DFT (PBE) run on Hf2N5Zr3 in R-3m, uniaxial [010] strain of +1% finished: mean transverse strain ε_trans = -0.270 %